Compound; Symmetry; Case; Theory; Remark; Result
ordered Sn0.5Ge0.5Te2; I-4, tetragonal; -; LDA; -; volume 32.5 Å³/atom
Sr-Ni-In compound SrNiIn4; Cmcm, orthorhombic; (110) surface, 8.6 Å thin film; PET-OMat-S (machine-learned potential); -; specific surface energy 0.63 J/m^2
Mg5S4Se; I4/mmm; Au substituting for Mg (next to 2 S and 4 Se), 1 in 25; r2SCAN; doubtful: the moment doesn't fit the electron count, so bands are partly filled on this k-mesh; "net spin magnetic moment per cell 0.778 μ_B; largest single-site spin moment (m_max) 0.227 μ_B"
strontium aluminum telluride SrAl2Te4; Cccm, orthorhombic; v_Al^0, 28-atom host supercell; r²SCAN+D3(BJ); doubtful; "net spin magnetic moment per cell 0.111 μ_B; largest single-site spin moment (m_max) 0.033 μ_B"
InAlO3; R3; Zn substituting for Al (site 2 of 2), 1 in 8; PBE0; doubtful: the result may have an error that comes from the set-up or the analysis; calculated electronic gap between occupied and empty levels 0.000 eV
calcium vanadium oxide Ca2V2O7; C2/m, monoclinic; -; HSE06; -; volume 14.8 Å³/atom
rhodium zinc germanide Rh4ZnGe2; P4/mmm, tetragonal; In_Zn, 1 out of 4; BEEF-vdW; doubtful: it includes the strain energy of another functional's geometry; substitutional energy 1.09 eV
La4PoTe3; Pm-3m, cubic; Sn_Po, 1 out of 4; r2SCAN; -; electronic density of states near the Fermi level (within about 0.4 eV) 0.670 states/eV per atom
SrNbNO2; P4mm, tetragonal; La_Sr, 1 out of 8; r2SCAN; -; substitutional energy -0.70 eV
ZrMo4; -; (100) film, about 7 Å thick ({210} on the underlying cubic axes); HSE12s+SOC; -; electronic density of states near the Fermi level (within about 0.2 eV) 0.704 states/eV per atom
silver nickel platinum oxide AgNiPtO4; Imma, orthorhombic; v_Ni^0, 28-atom host supercell; r2SCAN; doubtful; "average outward movement of the atoms coordinating the defect site 0.203 Å; max. displacement of host atoms 0.238 Å"
SrNi4In2; I4/mcm; (101) surface, 13.8 Å film; BEEF-vdW; -; electronic density of states near the Fermi level (within about 0.2 eV) 0.840 states/eV per atom
yttrium manganese germanide YMnGe; Pnma, orthorhombic; v_Y^0, 24-atom host supercell; HSE06; -; "electronic density of states near the Fermi level (within about 0.4 eV) 0.425 states/eV per atom; spin polarisation of the electronic states near the Fermi level 8.53 %; net spin magnetic moment per cell 1.032 μ_B; largest single-site spin moment (m_max) 4.325 μ_B"
TaNbCAs; P63mc, hexagonal; -; HSE12; -; electronic density of states near the Fermi level (within about 0.4 eV) 0.246 states/eV per atom
LaPd2GaGe; P4/nmm; -; PBEsol; -; compression modulus 118 GPa
BaSrCa2Zn4Sn4; C2/m; -; vdW-DF3-opt1; -; "electronic density of states near the Fermi level (within about 0.4 eV) 0.256 states/eV per atom; mixing energy relative to BaCaZn2Sn2 and SrCaZn2Sn2 in the P-3m1 structure 3.550 meV atom⁻¹"
L12 UAl3; -; Si_Al, 1 out of 24; HSE06; not the ground state; "electronic density of states near the Fermi level (within about 0.4 eV) 0.389 states/eV per atom; spin polarisation of the electronic states near the Fermi level 12.92 %; largest single-site spin moment (m_max) 2.402 μ_B"
Mn-Ni-Zn compound MnNi2Zn; Fm-3m, cubic; -; PBEsol+SOC; -; "electronic density of states near the Fermi level (within about 0.2 eV) 0.661 states/eV per atom; largest single-site spin moment (m_max) 3.333 μ_B; magnitude of the largest atomic orbital magnetic moment 0.031 μ_B"
Pd7Au; Fm-3m; Pt substituting for Pd (next to 2 Au and 10 Pd), 1 in 28; LDA; doubtful: it includes the strain energy of another functional's geometry; substitutional energy -0.03 eV
Ni7RhAl8; Cmmm; middle pair; r2SCAN; -; "electronic density of states near the Fermi level (within about 0.4 eV) 0.438 states/eV per atom; pair interaction energy E_int (negative values indicate attraction) 0.006 eV"
Ti-Nb-Ru compound Ti3Nb2Ru5; P2/m, monoclinic; (110) surface, 8.4 Å thin film; r2SCAN; -; work function Φ 3.72 eV
cadmium tin selenide CdSn3Se4; R-3m, rhombohedral; (10-10) surface, 6.0 Å thin film; LDA; doubtful: it includes the strain energy of another functional's geometry; specific surface energy 0.46 J/m^2
Lu-Au compound LuAu3; Pmmn, orthorhombic; (100) surface, 9.8 Å thin film; HISS+SOC; doubtful: it includes the strain energy of another functional's geometry; specific surface energy 1.15 J/m^2
Pt-Zn-Ga compound Pt2ZnGa2; -; (100)-cut slab, ca. 14 Å thick, in the ordered crystal's own setting, outermost Ga sites occupied by In; r2SCAN; -; calculated band gap 0.00 eV
Ni5Cu7; Pmm2; neutral Ni vacancy (site 2 of 5), 48-atom cell, Ni-rich; MACE-MPA-0 (machine-learned potential); -; E_form 1.15 eV
W2SSe2Te; P3m1; Br substituting for Se (site 2 of 2), 1 in 8; r2SCAN; doubtful: it includes the strain energy of another functional's geometry; substitutional energy 1.56 eV
SrAg2Al5; Immm; neutral Sr vacancy, 32-atom cell; r2SCAN; -; electronic density of states near the Fermi level (within about 0.4 eV) 0.281 states/eV per atom
Nb-Co-Ni-Al compound NbCoNiAl; F-43m, cubic; (110) surface, 10.4 Å thin film; PBEsol; -; specific surface energy 2.11 J/m^2
IrSbS(010) surface; Pca21, orthorhombic; 12.0 Å thin film; HSE06; -; "average nearest-neighbor distance 2.392 Å; height difference between the highest and lowest nuclei in the film 10.47 Å; smallest interatomic separation 2.239 Å"
barium palladium oxide BaPdO3; P63mc, hexagonal; -; TM; -; calculated band gap 1.91 eV
ordered CdSe0.75Te0.25; Pm, monoclinic; Te_Cd^0 (site 3 of 4), 32-atom host supercell; r²SCAN+rVV10; -; "net spin magnetic moment per cell 2 μ_B; largest single-site spin moment (m_max) 0.615 μ_B"
Ca-Sc-Ti-Pt compound CaScTiPt2; I-4m2, tetragonal; (100) surface, 6.6 Å thin film; LDA; doubtful: it includes the strain energy of another functional's geometry; specific surface energy 1.50 J/m^2